DFT results

wurtzite ZnO (P63mc), F on O's site next to N on O's site, charge +1, spin 1/2, about Cs symmetry, nucleus: Zn with 1 N at 1.91 Å and 2 O at 1.92 Å, 1.91 Å from the atom with the most spin by DD-PBE0 on HSE06 geometries -> zinc-67 nuclear quadrupole coupling constant (NQCC) 45.5 MHz, Voronoi atomic spin population ρ 0.014 electrons